Simulation summary

1. moissanite-6H (SiC), Cd incorporated on the Si sublattice (site 3 of 3), sublattice concentration 1/24: SCAN+rVV10 (remark: doubtful: the moment doesn't fit the electron count, so bands are partly filled on this k-mesh) M_tot per cell 0.876 μ_B, largest atomic spin magnetic moment 0.137 μ_B
2. Ir2Si (Pnma), Ga substituting for Si, 1 in 8: HSE density of states within about 0.4 eV of the Fermi energy 0.288 states/eV per atom